Within r²SCAN+rVV10, Y2Tl3O2 (I4/mmm, #139) is found to have a volume of 21.2 Å³ per atom.